Within SCAN, a neutral nitrogen-site vacancy in C1 N1 Zr3 (R3c, rhombohedral) (30-site supercell, all Δμ = 0 relative to the elemental phases) (remark: doubtful: it includes the strain energy of another functional's geometry) is found to have a formation energy of 3.84 eV.
A neutral niobium-site vacancy in Nb1 Se3 Te1 W1 (P3m1, trigonal) (24-site supercell, all Δμ = 0 relative to the elemental phases) was studied in SevenNet-0 (machine-learned potential) (remark: doubtful: it includes the strain energy of another functional's geometry), where its formation energy equals 3.53 eV.
Within rev-vdW-DF2, the neutral indium self-interstitial in ordered InSe₀.₅S₀.₅ (R3m, rhombohedral) (28-site supercell, all Δμ = 0 relative to the elemental phases) (remark: doubtful) is found to have a formation energy of 1.56 eV.
Within PET-OMat-S (machine-learned potential), a neutral S vacancy in 2H-MoS2 (P63/mmc) (under +2.4% of biaxial strain in the (0001) plane, 24-atom cell, Mo-rich) (remark: doubtful: it includes the strain energy of another functional's geometry) is found to have a formation energy of 1.57 eV.
Within GGA-PBEsol, a neutral O interstitial in L10 TiGa (P4/mmm) (32-atom cell, Ga-rich) is found to have a formation energy of -2.80 eV.
Within PET-OMAD-S (machine-learned potential), a neutral tungsten-site vacancy in O6 Re1 W1 (P4/mmm, tetragonal) (32-site supercell, all Δμ = 0 relative to the elemental phases) is found to have a formation energy of 14.90 eV.
The neutral chromium self-interstitial in Cr1 Si1 Te3 (R3̄, rhombohedral) (30-site supercell, all Δμ = 0 relative to the elemental phases) was studied in LDA (remark: doubtful: it includes the strain energy of another functional's geometry), where its formation energy equals 1.48 eV.
Within GGA-PBEsol, a neutral S vacancy (site 2 of 2) in Pb3Sn3S3Te2Se (Cm) (36-atom cell, from the pure elements) is found to have a formation energy of 2.04 eV.